DFT results

Calculations on LaYTe₂O₂ (Aea2, #41) with SCAN+rVV10 (remark: doubtful: it includes the strain energy of another functional's geometry) yield an energy relative to the composition-weighted average of LaTeO and YTeO in their Cmce forms of 11.43 meV per atom.